Calculated properties

B2 CoGa in Pm-3m by SevenNet-0 (machine-learned potential) (remark: without LO-TO splitting) → highest phonon wavenumber at q = 0 (without LO–TO splitting) 193 1/cm